Computed values

Ba3O5Sc2Se (space group P4/mmm, no. 123) by r2SCAN → rms displacement of Se along c at 298 K 0.133 angstrom, Se RMS displacement ⊥ c at 298 K 0.091 angstrom